{"compound": "LiAg2SbSeS3", "space_group": "Cm, no. 8", "method": "r2SCAN+rVV10", "density ρ [g/cm³]": 4.50, "decomposition energy ΔE_d (compound minus competing phases) [meV per atom]": 49, "atomisation energy per atom [eV/atom]": 3.24}
{"compound": "K3Al5Te8", "space_group": "C2", "method": "r2SCAN+rVV10", "density ρ [g/cm³]": 4.23, "atomisation energy per atom [eV/atom]": 3.35}
{"compound": "YFe2", "space_group": "P-3m1", "method": "r2SCAN+rVV10", "density ρ [g/cm³]": 6.08, "decomposition energy ΔE_d (compound minus competing phases) [meV per atom]": 276, "atomisation energy per atom [eV/atom]": 4.47, "electronic density of states at the Fermi level N(E_F) [per eV per atom]": 0.73}
{"compound": "Fe2Pt", "space_group": "P4/mmm, no. 123", "method": "DFT (r2SCAN)", "density ρ [g/cm³]": 12.71, "decomposition energy ΔE_d (compound minus competing phases) [meV per atom]": 38, "atomisation energy per atom [eV/atom]": 5.22, "electronic density of states at the Fermi level N(E_F) [per eV per atom]": 0.72}
{"compound": "BiO2", "space_group": "C2/c", "method": "DFT (r2SCAN)", "density ρ [g/cm³]": 9.34, "decomposition energy ΔE_d (compound minus competing phases) [meV per atom]": -1, "atomisation energy per atom [eV/atom]": 3.75}
{"compound": "ordered Sb2Se1.5S1.5", "space_group": "P21/m, no. 11", "method": "r2SCAN+rVV10", "density ρ [g/cm³]": 5.16, "decomposition energy ΔE_d (compound minus competing phases) [meV per atom]": 1, "atomisation energy per atom [eV/atom]": 3.15}
{"compound": "NaSr2(SO4)(SeO4)(OH)", "space_group": "P3121, no. 152", "method": "DFT (r2SCAN)", "density ρ [g/cm³]": 3.70, "decomposition energy ΔE_d (compound minus competing phases) [meV per atom]": 60, "atomisation energy per atom [eV/atom]": 4.49}
{"compound": "TaAu2", "space_group": "Cmcm", "method": "DFT (r2SCAN)", "density ρ [g/cm³]": 18.47, "decomposition energy ΔE_d (compound minus competing phases) [meV per atom]": 57, "atomisation energy per atom [eV/atom]": 4.98, "electronic density of states at the Fermi level N(E_F) [per eV per atom]": 0.39}
{"compound": "MnHfTe", "space_group": "P4/nmm, no. 129", "method": "DFT (r2SCAN)", "density ρ [g/cm³]": 8.70, "decomposition energy ΔE_d (compound minus competing phases) [meV per atom]": 140, "atomisation energy per atom [eV/atom]": 4.41, "electronic density of states at the Fermi level N(E_F) [per eV per atom]": 0.44}
{"compound": "BaGd4Si3O13", "space_group": "P63", "method": "DFT (r2SCAN)", "density ρ [g/cm³]": 6.34, "decomposition energy ΔE_d (compound minus competing phases) [meV per atom]": 4, "atomisation energy per atom [eV/atom]": 6.78}
{"compound": "V2Mo2C3", "space_group": "C2/m", "method": "DFT (r2SCAN)", "density ρ [g/cm³]": 7.40, "decomposition energy ΔE_d (compound minus competing phases) [meV per atom]": 63, "atomisation energy per atom [eV/atom]": 6.56, "electronic density of states at the Fermi level N(E_F) [per eV per atom]": 0.50}
{"compound": "La2PtO4", "space_group": "I4/mmm, no. 139", "method": "DFT (r2SCAN)", "density ρ [g/cm³]": 8.51, "decomposition energy ΔE_d (compound minus competing phases) [meV per atom]": 79, "atomisation energy per atom [eV/atom]": 6.32}
{"compound": "KNi10Ge5", "space_group": "P4/m, no. 83", "method": "DFT (r2SCAN)", "density ρ [g/cm³]": 7.03, "decomposition energy ΔE_d (compound minus competing phases) [meV per atom]": 65, "atomisation energy per atom [eV/atom]": 4.37, "electronic density of states at the Fermi level N(E_F) [per eV per atom]": 0.53}
{"compound": "BiBO3", "space_group": "P212121, no. 19", "method": "DFT (r2SCAN)", "density ρ [g/cm³]": 6.86, "decomposition energy ΔE_d (compound minus competing phases) [meV per atom]": 17, "atomisation energy per atom [eV/atom]": 5.37}
{"compound": "cubic perovskite BaVO3", "method": "DFT (r2SCAN)", "density ρ [g/cm³]": 6.44, "decomposition energy ΔE_d (compound minus competing phases) [meV per atom]": 79, "atomisation energy per atom [eV/atom]": 6.00, "electronic density of states at the Fermi level N(E_F) [per eV per atom]": 0.30}
{"compound": "MnFeSnSb2(PO4)6", "space_group": "P1, no. 1", "method": "r2SCAN+U", "density ρ [g/cm³]": 3.85, "decomposition energy ΔE_d (compound minus competing phases) [meV per atom]": 31}
{"compound": "cubic Y2O3", "space_group": "Ia-3, no. 206", "expt.": "density 5.03 g/cm³ (cubic, X-ray density)", "method": "r2SCAN+U", "density ρ [g/cm³]": 5.02}
{"compound": "Pt4CuAl", "space_group": "Cm", "method": "DFT-LDA", "density ρ [g/cm³]": 17.38, "decomposition energy ΔE_d (compound minus competing phases) [meV per atom]": 49, "electronic density of states at the Fermi level N(E_F) [per eV per atom]": 0.61}
{"compound": "Rb2MgZn2Si2H10", "space_group": "P-1, no. 2", "method": "DFT (r2SCAN)", "density ρ [g/cm³]": 2.46, "decomposition energy ΔE_d (compound minus competing phases) [meV per atom]": 21, "atomisation energy per atom [eV/atom]": 2.45}
{"compound": "Sb(BF4)F4", "space_group": "Cmcm", "method": "r2SCAN+rVV10", "density ρ [g/cm³]": 3.69, "decomposition energy ΔE_d (compound minus competing phases) [meV per atom]": 37, "atomisation energy per atom [eV/atom]": 4.25}
{"compound": "KHf2TiN4", "space_group": "Pm, no. 6", "method": "DFT (PBEsol)", "density ρ [g/cm³]": 8.38, "decomposition energy ΔE_d (compound minus competing phases) [meV per atom]": 83, "electronic density of states at the Fermi level N(E_F) [per eV per atom]": 0.21}
{"compound": "ZrSn3O8", "space_group": "P21212, no. 18", "method": "DFT (PBEsol)", "density ρ [g/cm³]": 6.60, "decomposition energy ΔE_d (compound minus competing phases) [meV per atom]": 39}
{"compound": "MoMn2FeSn8", "space_group": "P422, no. 89", "method": "DFT (r2SCAN)", "density ρ [g/cm³]": 8.08, "decomposition energy ΔE_d (compound minus competing phases) [meV per atom]": 74, "atomisation energy per atom [eV/atom]": 3.51, "electronic density of states at the Fermi level N(E_F) [per eV per atom]": 0.44}
{"compound": "ZnGa2S4", "space_group": "Fd-3m", "expt.": "ZnGa2S4 (defect chalcopyrite, I-4): density 3.8 g/cm³ (structure uncertain)", "method": "DFT (r2SCAN)", "density ρ [g/cm³]": 4.24, "decomposition energy ΔE_d (compound minus competing phases) [meV per atom]": 118}